First-principles data

copper tin antimonide (Cu12Sn3Sb) (space group Pmm2), +0.75% biaxial strain in the (001) plane by DFT (PBE) (remark: doubtful) => energy difference ΔE with respect to the unstrained lattice 0.870 meV atom⁻¹
K2Zn3N2Te (space group P6/mmm), at 1.5 GPa by HSE06 hybrid DFT => theoretical lowest direct bandgap 1.901 eV
PbCdSSe (space group P3m1) by DFT-LDA => electron band mass 0.36 m_e
Sc6InN7 (space group Immm) by DFT (PBE) => electron band mass 0.27 m_e
molybdenum vanadium oxide (MoV3O8) (space group Cm) by SevenNet-0 (machine-learned potential) => incompressibility 122 GPa
platinum nickel silicide (PtNi5Si3) (space group Amm2), +1.2% biaxial strain in the (001) plane by DFT (PBEsol) => density of electronic states g(E) within roughly 0.2 eV on either side of the Fermi level 0.268 states/eV per atom, energy difference ΔE with respect to the unstrained lattice 2.341 meV atom⁻¹, average in-plane stress (tensile positive) 2.803 GPa
Mg2Zn intermetallic (space group P-6m2) by DFT (PBE) => unit-cell parameter a 3.116 Å, c-axis lattice parameter 14.27 Å, ρ 3.156 g/cc, average distance from each atom to its closest neighbor 2.919 Å, shortest Zn–X distance (X any atom) 2.880 Å
ordered Al0.25Ga0.75P (space group P-43m), +2.4% biaxial strain in the (001) plane by WC => electron band mass 0.31 m_e
TiCrAlC (space group P-3m1), +2% biaxial strain in the (0001) plane, other dimensions held by PET-MAD-S 1.6 (machine-learned potential) => energy difference ΔE with respect to the unstrained lattice 8.548 meV atom⁻¹, average in-plane stress (tensile positive) 5.419 GPa
lutetium aluminum oxide (LuAl3O6) (space group R-3) by DFT (PBE) => atomic volume 9.8 A^3/atom
InGa2Bi3 intermetallic (space group P3m1), +2.25% biaxial strain in the (10-10) plane by DFT (PBEsol) => density of electronic states g(E) within roughly 0.2 eV on either side of the Fermi level 0.155 states/eV per atom
ordered Zr0.5Hf0.5Si (space group Pmmm) by PW91 => theoretical electronic band gap 0.00 eV
zinc-blende aluminium antimonide, +2.4% biaxial strain in the (111) plane, other dimensions held by PBE+D3(BJ) => electron band mass 0.16 m_e; vs experimental value: unstrained AlSb (F-43m): electron mass = 0.3 m_e (approximate)
W2Mo2S7Se (space group P3m1), -1% biaxial strain in the (0001) plane by r2SCAN meta-GGA => theoretical lowest direct bandgap 1.274 eV
chromium niobium sulfide (CrNbS4) (space group P-6m2), at 6 GPa by rVV10 (remark: doubtful) => relative volume variation -8.904 %
rubidium silver chromium oxide (RbAgCrO3) (space group Pnma) by PBE+U => atomic volume 15.9 A^3/atom